Q: What does PBE give for GaY<sub>3</sub>N<sub>4</sub> (space group P-43m)?
A: The a is 5.105 Å, the density ρ is 4.899 g/cm3 and the mean nearest-neighbour distance is 2.139 Å.

Task: estimate the r2SCAN result for MoHfS4 (space group Cmmm).
Answer: cell volume per atom 20.6 A^3/atom